Calculated properties

crystal & symmetry & functional & remark & energy of mixing ΔE$_{mix}$ (reference states: InGaAl$_2$P$_4$ and InGaSb$_2$P$_4$, both in space group Amm2) [meV atom⁻¹] \\
\hline
InGaAlSbP4 & Pm & PBEsol & doubtful: the cell and its end members may not have kept one structure & 81.52 \\